DFT results

ordered Si₀.₅Ge₀.₅ in P3̄m1 | PBE | volume: 21.9 Å^3/atom